Within ωB97X-D3(BJ), the transition state of the gas-phase reaction Hf(N(CH3)2)3Cp + cyclo[NHSiH2NHSiH2] → Hf(NHSiH2NHSiH2(cyclo[CHCHCHCHCH]))(N(CH3)2)3 (singlet path; second reactant: a molecular model of a silazane ring of two Si; surface modeled: silicon nitride) (remark: another of the model's groups binds in the highest saddle, which may lie too low) is found to have a C-Si Mayer bond order (extra bond between the reactants) of 0.18 and a sum of Hirshfeld atomic charges Σq over the fragment from reactant 1 of 0.02 e.